Q: What does LAK give for hexagonal Mg₃ZnO₄ (P6̄m2) (under 6 GPa)?
A: The V/N is 10.8 Å³/atom.